{"compound": "V_O with added S near the a-HfO₂/a-In₃GaZn₂O₈ interface", "system": "0.5 Å deep in a-In₃GaZn₂O₈, measured from interface 1", "method": "hybrid DFT (HSE06)", "remark": "one site in one model; this method missed its lab check", "thermodynamic transition level ε(+2/0) relative to the valence band maximum of amorphous In₃GaZn₂O₈ [eV]": 1.20}